First-principles data

SiH(NMe2)3 adsorbed on bare Pt(111), coverage 0.94 per nm², intact
functional: vdW-DF2
remark: at best metastable, as a reacted form is lower in r2SCAN+rVV10
shortest H(adsorbate)-Pt(surface) bond length: 1.74 Å

m-ZrO2 (001) slab in vacuum (P21/c, 6 cation layers), after adsorption of 1 HF per 27 Å² on each of the two surfaces
functional: r2SCAN+rVV10
remark: not checked against measurements; sensitive to the arrangement of H; the k-mesh can miss a band edge
electron affinity from the bulk CBM, averaged over both surfaces: 3.66 eV

gas-phase dissociation ZnCpEt⁻ (rearranged) → ZnCp⁻ + C2H5
functional: ωB97M-V//ωB97X-D3(BJ)
remark: not checked against measurements; the ion is at best metastable
dissociation energy (T = 0 K): 0.80 eV

single adsorbed Cu atom on Cu(111) surface-alloyed with Pt to 25% of the top layer
functional: r2SCAN+rVV10
remark: this method missed its lab check on metal adatoms; the added element's arrangement is assumed
adsorption energy relative to the free atom (negative = bound): -3.121 eV

bare Mo(110), reaction PhSH → S* + C6H5* + H* (in which further bonds part too; PhSH = benzenethiol), 1.12 nm² cell, gas at 10 Pa
functional: transition-state theory on r2SCAN+rVV10
remark: this method missed its lab check on sticking probabilities; with estimated vibrations
log10 of the pre-exponential factor for the reaction from the adsorbed state in s⁻¹ at 250 °C: 13.0
log10 of the surface reaction rate constant relative to the adsorbed state, k in s⁻¹, T = 250 °C: 7.4

amorphous indium gallium oxide with an atomic In:Ga ratio of 2:1, In atom (bonded to 5 O; to 6 O without the defect; 2.43 Å from the defect) at an O vacancy (charge +2; the missing O was bonded to 1 In and 2 Ga; nearest metals Ga at 2.3 Å, Ga at 2.4 Å, In at 2.4 Å, Ga at 3.1 Å and Ga at 3.1 Å)
functional: LAK on r2SCAN geometries
remark: such values missed their lab check, which had only other elements; a learned potential made the glass; the structure isn't a minimum in HSE06; includes a lasting rearrangement of the glass
¹¹⁵In NQCC (C_Q): 218 MHz

tetragonal stannous oxide, Cr interstitial (Cr_i)
functional: r2SCAN+rVV10
remark: a lower state may be missing
number of singly occupied orbitals in the +1 charge state: 3
Cr site-projected magnetic moment inside the PAW augmentation sphere, defect charge +1: 2.71 μ_B

*Al(CH3)F → *Al(CH3) + *F on Al3Ti(110) (Al-terminated)
functional: rev-vdW-DF2
remark: this method puts whole depositions too far uphill
reaction energy with each species adsorbed separately: 0.44 eV